| formula | space group | system | functional | remark | dissolution energy neglecting zero-point vibrations [eV] | ZPE-corrected solution energy [eV] |
|---|---|---|---|---|---|---|
| TiN | Fm-3m | H trapped at a vacancy of Ti, H next to 1 N, including the vacancy's formation, H taken from H2 gas, removed Ti referred to the pure element | r2SCAN | not checked against measurements | 3.65 | 3.80 |